Computed values

At the DFT (r2SCAN) level, Mn₃Co₃Si₂ (manganese cobalt silicide) (R3m, No. 160) shows an imaginary part of the dielectric constant due to interband transitions at 3 eV of 21 and an imaginary part of the dielectric constant due to interband transitions at 5 eV of 10.
At the DFT (r2SCAN) level, Ti₆GaGe (titanium gallium germanide) (P-6m2, No. 187) shows an imaginary part of the dielectric constant due to interband transitions at 0.5 eV of 85, an imaginary part of the dielectric constant due to interband transitions at 0.75 eV of 61, an imaginary part of the dielectric constant due to interband transitions at 1 eV of 46, an imaginary part of the dielectric constant due to interband transitions at 1.25 eV of 34, an imaginary part of the dielectric constant due to interband transitions at 1.5 eV of 23 and an imaginary part of the dielectric constant due to interband transitions at 2 eV of 24.
At the DFT (r2SCAN) level, Zr₅Sn₃C (zirconium tin carbide) (P6₃/mcm, No. 193) shows an imaginary part of the dielectric constant due to interband transitions at 0.5 eV of 36, an imaginary part of the dielectric constant due to interband transitions at 0.75 eV of 27, an imaginary part of the dielectric constant due to interband transitions at 1 eV of 21, an imaginary part of the dielectric constant due to interband transitions at 1.25 eV of 19, an imaginary part of the dielectric constant due to interband transitions at 1.5 eV of 20 and an imaginary part of the dielectric constant due to interband transitions at 2 eV of 18.
At the DFT (r2SCAN) level, Sc₅Rh₆Al intermetallic (Immm, No. 71) shows an imaginary part of the dielectric constant due to interband transitions at 3 eV of 7.7 and an imaginary part of the dielectric constant due to interband transitions at 5 eV of 15.
According to DFT (r2SCAN), LaCu₆Ga₄ intermetallic (P-6m2, No. 187) has an imaginary part of the dielectric constant due to interband transitions at 0.5 eV of 113, an imaginary part of the dielectric constant due to interband transitions at 0.75 eV of 56, an imaginary part of the dielectric constant due to interband transitions at 1 eV of 40, an imaginary part of the dielectric constant due to interband transitions at 1.25 eV of 33, an imaginary part of the dielectric constant due to interband transitions at 1.5 eV of 27 and an imaginary part of the dielectric constant due to interband transitions at 2 eV of 14.
At the DFT (r2SCAN) level, TiRh5Zn2 (I4/mmm) shows an imaginary part of the dielectric constant due to interband transitions at 0.5 eV of 72, an imaginary part of the dielectric constant due to interband transitions at 0.75 eV of 69, an imaginary part of the dielectric constant due to interband transitions at 1 eV of 57, an imaginary part of the dielectric constant due to interband transitions at 1.25 eV of 59, an imaginary part of the dielectric constant due to interband transitions at 1.5 eV of 45 and an imaginary part of the dielectric constant due to interband transitions at 2 eV of 39.
According to DFT (r2SCAN), Ta3Ru (Pm-3n) has an imaginary part of the dielectric constant due to interband transitions at 3 eV of 22 and an imaginary part of the dielectric constant due to interband transitions at 5 eV of 8.8.
At the r2SCAN+rVV10 level, Pt₃AlO₈ (platinum aluminum oxide) (R-3m, No. 166) shows an imaginary part of the dielectric constant due to interband transitions at 0.5 eV of 9.8, an imaginary part of the dielectric constant due to interband transitions at 0.75 eV of 2.8, an imaginary part of the dielectric constant due to interband transitions at 1 eV of 2.0, an imaginary part of the dielectric constant due to interband transitions at 1.25 eV of 2.3, an imaginary part of the dielectric constant due to interband transitions at 1.5 eV of 2.8 and an imaginary part of the dielectric constant due to interband transitions at 2 eV of 0.62.
At the DFT (r2SCAN) level, Cu₄Au₃Al intermetallic (P4/mmm, No. 123) shows an imaginary part of the dielectric constant due to interband transitions at 0.5 eV of 117, an imaginary part of the dielectric constant due to interband transitions at 0.75 eV of 60, an imaginary part of the dielectric constant due to interband transitions at 1 eV of 47, an imaginary part of the dielectric constant due to interband transitions at 1.25 eV of 32, an imaginary part of the dielectric constant due to interband transitions at 1.5 eV of 16 and an imaginary part of the dielectric constant due to interband transitions at 2 eV of 9.9.
According to DFT (r2SCAN), Ta₆Rh₅Ir intermetallic (Immm, No. 71) has an imaginary part of the dielectric constant due to interband transitions at 3 eV of 21 and an imaginary part of the dielectric constant due to interband transitions at 5 eV of 13.
At the DFT (r2SCAN) level, Y₃RhPt₂Ga₂Sn (Amm2, No. 38) shows an imaginary part of the dielectric constant due to interband transitions at 3 eV of 15 and an imaginary part of the dielectric constant due to interband transitions at 5 eV of 8.6.
At the DFT (r2SCAN) level, La₄Pt₃Si (lanthanum platinum silicide) (Pmm2, No. 25) shows an imaginary part of the dielectric constant due to interband transitions at 3 eV of 13 and an imaginary part of the dielectric constant due to interband transitions at 5 eV of 8.5.
At the DFT (r2SCAN) level, GdOs2Al2B (P4/mmm) shows an imaginary part of the dielectric constant due to interband transitions at 3 eV of 8.6 and an imaginary part of the dielectric constant due to interband transitions at 5 eV of 9.9.
At the DFT (r2SCAN) level, La₃Zr₇Ir₄ intermetallic (C2/m, No. 12) shows an imaginary part of the dielectric constant due to interband transitions at 0.5 eV of 88, an imaginary part of the dielectric constant due to interband transitions at 0.75 eV of 56, an imaginary part of the dielectric constant due to interband transitions at 1 eV of 44, an imaginary part of the dielectric constant due to interband transitions at 1.25 eV of 33, an imaginary part of the dielectric constant due to interband transitions at 1.5 eV of 27 and an imaginary part of the dielectric constant due to interband transitions at 2 eV of 20.
According to DFT (r2SCAN), Ba₂Mg₃Pd₂ intermetallic (C2/m, No. 12) has an imaginary part of the dielectric constant due to interband transitions at 3 eV of 7.2 and an imaginary part of the dielectric constant due to interband transitions at 5 eV of 3.1.
According to DFT (r2SCAN), SrCu4Si2 (Cmmm) has an imaginary part of the dielectric constant due to interband transitions at 3 eV of 9.4 and an imaginary part of the dielectric constant due to interband transitions at 5 eV of 6.9.
At the r2SCAN+rVV10 level, Ba₂Ga₃Bi₂ intermetallic (C2/m, No. 12) shows an imaginary part of the dielectric constant due to interband transitions at 0.5 eV of 12, an imaginary part of the dielectric constant due to interband transitions at 0.75 eV of 8.6, an imaginary part of the dielectric constant due to interband transitions at 1 eV of 13, an imaginary part of the dielectric constant due to interband transitions at 1.25 eV of 23, an imaginary part of the dielectric constant due to interband transitions at 1.5 eV of 21 and an imaginary part of the dielectric constant due to interband transitions at 2 eV of 17.
According to DFT (r2SCAN), Ca₃PdAl₃Si₂ (calcium palladium aluminum silicide) (P-62m, No. 189) has an imaginary part of the dielectric constant due to interband transitions at 3 eV of 15 and an imaginary part of the dielectric constant due to interband transitions at 5 eV of 7.1.
According to DFT (r2SCAN), Y₂RuInC (yttrium ruthenium indium carbide) (P4/mmm, No. 123) has an imaginary part of the dielectric constant due to interband transitions at 0.5 eV of 31, an imaginary part of the dielectric constant due to interband transitions at 0.75 eV of 22, an imaginary part of the dielectric constant due to interband transitions at 1 eV of 19, an imaginary part of the dielectric constant due to interband transitions at 1.25 eV of 18, an imaginary part of the dielectric constant due to interband transitions at 1.5 eV of 20 and an imaginary part of the dielectric constant due to interband transitions at 2 eV of 19.
According to DFT (r2SCAN), IrZn₃ intermetallic (I4/mmm, No. 139) has an imaginary part of the dielectric constant due to interband transitions at 3 eV of 11 and an imaginary part of the dielectric constant due to interband transitions at 5 eV of 9.8.
At the DFT (r2SCAN) level, Hf₄CuInC₂ (hafnium copper indium carbide) (P-6m2, No. 187) shows an imaginary part of the dielectric constant due to interband transitions at 3 eV of 12 and an imaginary part of the dielectric constant due to interband transitions at 5 eV of 9.4.
At the DFT (r2SCAN) level, Rh₂ZnGa intermetallic (Fm-3m, No. 225) shows an imaginary part of the dielectric constant due to interband transitions at 3 eV of 12 and an imaginary part of the dielectric constant due to interband transitions at 5 eV of 3.9.
According to DFT (r2SCAN), RhPd₄Al₅ intermetallic (P4/mmm, No. 123) has an imaginary part of the dielectric constant due to interband transitions at 0.5 eV of 54, an imaginary part of the dielectric constant due to interband transitions at 0.75 eV of 22, an imaginary part of the dielectric constant due to interband transitions at 1 eV of 14, an imaginary part of the dielectric constant due to interband transitions at 1.25 eV of 6.3, an imaginary part of the dielectric constant due to interband transitions at 1.5 eV of 3.9 and an imaginary part of the dielectric constant due to interband transitions at 2 eV of 3.4.
At the r2SCAN+rVV10 level, Ga₂CrTe₄ (gallium chromium telluride) (P-3m1, No. 164) shows an imaginary part of the dielectric constant due to interband transitions at 3 eV of 10 and an imaginary part of the dielectric constant due to interband transitions at 5 eV of 11.